HfSnGeSiO8 [Imm2] | PBE (remark: doubtful: it includes the strain energy of another functional's geometry) | energy of mixing from Sn2GeSiO8 and Hf2GeSiO8 in the Imm2 structure 5.548 meV/atom